{"formula": "Sn7Si5", "sg": "C2, #5", "xc": "PBEsol", "S-wave velocity of the polycrystalline material [km s⁻¹]": 2.674, "Debye temperature from elastic wave velocities [K]": 291.0}
{"formula": "ScAlO3", "sg": "R32", "case": "R3 order with 29% unlike pairs", "xc": "SevenNet-0 (machine-learned potential)", "S-wave velocity of the polycrystalline material [km s⁻¹]": 4.768, "Debye temperature from elastic wave velocities [K]": 729.2, "observed": "ScAlO3 (Pnma): transverse speed of sound 4.86 km/s (polycrystal, bulk density 4.15 g/cm3)"}